ZrCr₂H₂ (space group I4̄, #82), non-spin-polarized; PBE; average volume per atom 10.1 Å³/atom